First-principles data

formula & theory & remark & result \\
\hline
Er3Si5 on 4H-SiC(0001) & r2SCAN meta-GGA & - & energy per unit interface area 1.24 J/m² \\
Ta5B6/CdZnTe2 (001) & r2SCAN with HSE06 band edges & this method failed its lab check & Ec − EF at the interface 1.43 eV; EF − Ev at the interface 0.05 eV \\
monolayer ZrSSe stacked on monolayer MoSTe & r2SCAN+rVV10 with HSE06 band edges & unreliable, as it has next to no gap & conduction band offset Ec(ZrSSe) − Ec(MoSTe) -1.195 eV \\
chalcopyrite AgAlTe2 (101)/trigonal HfS2 (0001) heterostructure & r2SCAN+rVV10 with HSE06 band edges & - & valence band offset Ev(AgAlTe2) − Ev(HfS2) 1.18 eV; conduction band offset Ec(AgAlTe2) − Ec(HfS2) 1.30 eV \\
Pa-3 PdSb2(110) on P42/mnm NiF2(110) & r2SCAN+rVV10 & - & shortest film–substrate distance 2.34 Å; potential step due to the interface dipole -1.38 eV \\
Sm/CdTe (001) & r2SCAN meta-GGA & - & energy per unit interface area -2.06 J/m² \\
cubic LaRu2 (111)/hexagonal BeO (0001)A interface & r2SCAN+rVV10 & this method failed a lab check: work of separation & separation work 2.01 J/m² \\
single-layer WSSe (S side down) on a Ru (11-20) electrode & r2SCAN+rVV10 with HSE06 band edges & this method failed a lab check: a barrier's change between two contacts, against spectra & Ec − EF at the interface 0.808 eV; EF − Ev at the interface 1.122 eV \\